Simulation summary

formula & system & functional & remark & ΔE$_{vac}$ vs. the unmodified surface (referenced to the potential deep in the slab) [eV] \\
\hline
initially clean Si(100)-p(2×2) with buckled dimers after adsorption of 1.7 HCl molecules per nm² & surface area of 1.18 nm² per cell & RPBE//r2SCAN+rVV10 & r2SCAN+rVV10 missed its lab check on level shifts & 0.19 \\
hydroxylated monoclinic-phase HfO$_{2}$($\bar{1}$11) with 2.3 terminal OH/nm² and 2.3 bridging OH/nm², after adsorbing 3.1 HF/nm² & surface area of 1.31 nm² per cell & rev-vdW-DF2//r2SCAN+rVV10 & - & 0.01 \\
β-Si3N4(0001) with 6.0 F and 6.0 NH per nm², after replacing 4.0 N per nm² by 3 F each & 1.50 nm² cell & HSE06//r2SCAN+rVV10 & a rebuilt layer, which a real surface needn't reach & 1.29 \\